niobium tetrafluoride [I4/mmm] / HISS / theoretical E_gap 0.0 eV
IrO2 [Pa-3] / DFT-LDA / theoretical E_gap 0.0 eV [expt.: IrO2 (rutile, P42/mnm): band gap = 0 eV (metallic, no gap)]
ErNiO2 [R-3m] / PBEsol+DMFT (remark: not the ground state) / largest long-lived d-shell local moment in the paramagnetic state 1.026 μ_B / max. instantaneous d moment 1.163 μ_B
Se2S [P1], -1.2% biaxial strain in the (001) plane / HSE06+D3 / theoretical lowest direct bandgap 2.435 eV / E_strained − E_unstrained 0.420 meV per atom / mean biaxial stress (tension positive) -0.104 GPa
Ni2CoCuIn2 [P3m1], -1.5% biaxial strain in the (0001) plane / r²SCAN / average DOS within approximately ±0.2 eV of the Fermi level 0.434 states/eV per atom / spin polarization near the Fermi level -10.49 % / highest spin moment of any atom 1.441 μ_B
hcp Rh [P63/mmc] / r²SCAN / a-axis lattice constant 2.707 Å / unit cell dimension c 4.354 Å / avg. NN distance at the Rh site (12 neighbors) 2.693 Å
InY2Al4N7 [R3m] / r²SCAN / atomic volume 13 Å³/atom
Rb2CdGeTe4 [I-42m], on the lattice of Cs2CdGeTe4 / SCAN / electron band mass 0.46 mₑ
FeSnPb [Ima2], spins alternating (100) planes / r²SCAN / atomic volume 21 Å³/atom
CoPd5 [P-6m2], -0.8% biaxial strain in the (0001) plane / r2SCAN+rVV10 / net magnetization 0.7 μB per atom
Pb2CdSnS4 [R-3m] / BEEF-vdW / hole conductivity effective mass (directional harmonic mean) 0.366 mₑ
ScAgNiGa [P-3m1] / r²SCAN / density ρ 7.093 g cm⁻³ / average distance from each atom to its closest neighbor 2.539 Å / a-axis lattice constant 4.239 Å / unit cell dimension c 8.463 Å / smallest separation between any silver atom and another atom 2.588 Å